YLuSc2O6 (P-6m2) was studied in SevenNet-0 (machine-learned potential), where its formation energy equals -3.59 eV per atom.